Computed values

r2SCAN+rVV10 predicts that the reaction WCl5 → WCl4* + Cl* at a full inhibitor layer of butanethiol (bound by BuSH → C4H9S* + ½ H2; 6.1 per nm²) on bare W(110) (1.48 nm² cell) (remark: not checked against measurements; the inhibitors move aside, over an unknown barrier; the top may be a constrained point on the way into the layer) has a transition-state energy (relative to the separated reactants) of 1.91 eV. r2SCAN+rVV10 gives the reaction O-[C2H6ClSi]* + Hf(NMe2)4 → O-Hf(NMe2)3* + [C2H6ClSi]NMe2 (Hf(NMe2)4 = tetrakis(dimethylamido)hafnium) at a full inhibitor layer of dichlorodimethylsilane (bound by SiMe2Cl2 + H* → SiC2H6Cl* + HCl; 3.3 per nm²) on amorphous HfO2 surface with an OH density of 6.7 nm⁻² (1.19 nm² surface unit cell) (remark: not checked against measurements; a higher saddle may lie on the way; an unconfirmed saddle; one patch of a glass that a learned potential made) a transition-state energy (relative to the separated reactants) of 0.83 eV and an activation barrier (from the adsorbed state) of 1.57 eV. r2SCAN+rVV10 predicts that the reaction O-H* + Ru(tmm)(CO)3 → O-Ru(CO)3(tmm·H)* (Ru(tmm)(CO)3 = tricarbonyl(trimethylenemethane)ruthenium) at a full inhibitor layer of 3-hexyne (bound by hexyne + H* → C6H11*; 3.1 per nm²), less one molecule per cell, on TiN(111), with a full layer of O in the places of the next N, and H on one O in three (1.62 nm² cell) (remark: not checked against measurements; from a constrained structure, not a true saddle) has a transition-state energy (relative to the separated reactants) of 2.63 eV, an activation barrier (from the adsorbed state) of 3.16 eV and a shift of the transition-state energy by the inhibitor (inhibited less uninhibited surface, each at its best site) of 1.78 eV. r2SCAN+rVV10 predicts that the reaction Ru(EtCp)2 → C14H17Ru* + H* (by C-H scission; Ru(EtCp)2 = bis(ethylcyclopentadienyl)ruthenium) at a full inhibitor layer of (tert-butyl)(dimethylamino)dimethylsilane (bound by SiMe2(tBu)(NMe2) → SiC8H20N* + ½ H2; 1.9 per nm²), less one molecule per cell, on clean Ru(0001) (1.57 nm² surface unit cell) (remark: not checked against measurements; an unconfirmed saddle; the inhibitors move aside, over an unknown barrier) has a transition-state energy (relative to the separated reactants) of -1.42 eV, an activation barrier (from the adsorbed state) of 0.35 eV and a shift of the transition-state energy by the inhibitor (inhibited less uninhibited surface, each at its best site) of 0.87 eV. optB88-vdW//r2SCAN+rVV10 predicts that the reaction Ru(tmm)(CO)3 → Ru(tmm)(CO)2* + CO* (Ru(tmm)(CO)3 = tricarbonyl(trimethylenemethane)ruthenium) at a full inhibitor layer of (dimethylamino)dimethyl(octyl)silane (bound by SiMe2(nOct)(NMe2) → SiC12H28N* + ½ H2; 1.3 per nm²) on clean Cu(111) (1.48 nm² surface unit cell) (remark: not checked against measurements; the inhibitors move aside, over an unknown barrier; the top may be a constrained point on the way into the layer) has a transition-state energy (relative to the separated reactants) of 0.34 eV and a shift of the transition-state energy by the inhibitor (inhibited less uninhibited surface, each at its best site) of 0.38 eV.